1. La$_4$BiAs$_2$Se (P2/m, #10), point defect Sb$_\text{Bi}$, 1 in every 4 substituted: r2SCAN substitution energy -0.56 eV
2. Sc5Ga3 (C2/m), Y substituting for Sc (site 3 of 4), 1 in 20: PBEsol substitution energy 0.03 eV
3. AgCu$_3$Zn$_4$ (P4/mmm, #123), point defect Ga$_\text{Cu}$ (site 3 of 3), 1 in every 12 substituted: PET-OMAD-S (machine-learned potential) substitution energy 0.22 eV
4. magnetite (Fe3O4) (Fd-3m), Cl substituting for Fe (4-fold site), 1 in 12: r2SCAN substitution energy 4.43 eV
5. BaPtPdAl2 (Cmme), Sr substituting for Ba, 1 in 6: r2SCAN substitution energy -0.44 eV
6. NaCaLaF$_6$ (P3, #143), point defect Hf$_\text{La}$, 1 in every 6 substituted: HSE06 (remark: doubtful: the cell isn't fully relaxed) substitution energy 4.99 eV
7. La$_2$RuNi$_3$Si$_4$ (P$\bar{4}$m2, #115), point defect Pd$_\text{Ru}$, 1 in every 4 substituted: BEEF-vdW (remark: doubtful: it includes the strain energy of another functional's geometry) substitution energy 0.08 eV
8. rhombohedral lanthanum aluminium oxide, point defect Zn$_\text{Al}$, 1 in every 14 substituted: LDA (remark: doubtful: it includes the strain energy of another functional's geometry) substitution energy 6.68 eV
9. MgPt$_2$Al (I4/mmm, #139), point defect Ag$_\text{Mg}$, 1 in every 8 substituted: HSE06 substitution energy 1.52 eV
10. BeCdSe$_2$ (Pna2$_1$, #33), point defect Bi$_\text{Se}$ (site 1 of 2), 1 in every 16 substituted: r2SCAN substitution energy 3.36 eV
11. MgZn$_3$STe$_3$ (Amm2, #38), point defect Br$_\text{S}$, 1 in every 4 substituted: SCAN+rVV10 (remark: doubtful: it includes the strain energy of another functional's geometry) substitution energy 0.87 eV
12. La2NiAl4Ge2 (I4/mmm), Y substituting for La, 1 in 8: WC (remark: doubtful: it includes the strain energy of another functional's geometry) substitution energy -0.14 eV
13. rock-salt zirconium(III) nitride, point defect Ca$_\text{Zr}$, 1 in every 27 substituted: r2SCAN+SOC (remark: doubtful) substitution energy 0.84 eV
14. Pd$_4$Cu (I4/mmm, #139), point defect Ag$_\text{Cu}$, 1 in every 5 substituted: PBEsol substitution energy 0.43 eV
15. SnGe$_2$Si$_5$ (Pmm2, #25), point defect Ga$_\text{Ge}$ (site 2 of 2), 1 in every 8 substituted: PBEsol substitution energy 0.39 eV
16. Y$_8$Sb$_3$Te$_4$ (C2/m, #12), point defect P$_\text{Te}$ (site 3 of 3), 1 in every 8 substituted: HSE06 substitution energy -0.87 eV
17. MoCoGa (F$\bar{4}$3m, #216), point defect Re$_\text{Mo}$, 1 in every 8 substituted: optB88-vdW (remark: doubtful: it includes the strain energy of another functional's geometry) substitution energy 0.80 eV
18. Pb$_6$SnS$_7$ (Immm, #71), point defect As$_\text{S}$ (site 4 of 4), 1 in every 14 substituted: r2SCAN+SOC substitution energy 1.24 eV
19. Sn$_4$GeS$_4$Se (Cm, #8), point defect Al$_\text{Sn}$ (site 1 of 4), 1 in every 12 substituted: r2SCAN (remark: doubtful: it includes the strain energy of another functional's geometry) substitution energy -0.22 eV
20. InGa$_5$AlSb$_7$ (Cm, #8), point defect Se$_\text{Sb}$ (site 4 of 7), 1 in every 21 substituted: MACE-MPA-0 (machine-learned potential) substitution energy -0.39 eV
21. LiIrBi$_2$O$_6$ (R3, #146), point defect Si$_\text{Bi}$ (site 2 of 2), 1 in every 6 substituted: BLYP (remark: doubtful: it includes the strain energy of another functional's geometry) substitution energy -1.71 eV
22. RbLiZnO$_2$ (C2/m, #12), point defect Mg$_\text{Zn}$, 1 in every 6 substituted: PET-OMat-S (machine-learned potential) substitution energy -2.03 eV
23. Pt$_2$Al$_3$ (P$\bar{3}$m1, #164), point defect Ta$_\text{Pt}$, 1 in every 18 substituted: r2SCAN substitution energy 5.07 eV
24. La$_2$Cr$_2$C$_3$ (C2/m, #12), point defect Cu$_\text{Cr}$, 1 in every 8 substituted: LDA (remark: doubtful: it includes the strain energy of another functional's geometry) substitution energy 1.51 eV